First-principles data

AlIrRhZn(110) slab (No. 216), film 4.2 angstroms in thickness
functional: DFT (r2SCAN)
surface energy: 2.26 J/m²

Pt$_3$Te$_8$V (No. 164), Bi at the Pt position (site 2 of 2), 1 of 9 replaced
functional: PET-OMat-S (machine-learned potential)
remark: doubtful: it includes the strain energy of another functional's geometry
substitution energy: 1.67 eV